Simulation summary

Q: What does r²SCAN on HSE06 geometries give for Si on C's site next to a vacancy of C in C (Fd-3m) (charge 0, spin 1, about D3d symmetry, nucleus: C with 4 C at 1.54 to 1.56 Å, 2.49 Å from the atom with the most spin, mean of 6 alike) (remark: in a test radical the isotropic part was over 25% off the all-electron value)?
A: The isotropic HFCC for ¹³C is 4.17 MHz and the b(¹³C) (where A∥ = a + 2b) is 1.14 MHz.

Q: What does DD-PBE0 on HSE06 geometries give for Si-site Mn (Mn_Si) in 3C-SiC (F-43m) (3C polytype, charge -2, spin 5/2, about Td symmetry, nucleus: C with 4 Si at 1.88 to 1.89 Å, 5.66 Å from the atom with the most spin, mean of 4 alike)?
A: The isotropic HFCC for ¹³C is 0.69 MHz, the b(¹³C) (where A∥ = a + 2b) is 0.08 MHz and the spin density integrated over the atom's Voronoi cell is 0.001 electrons.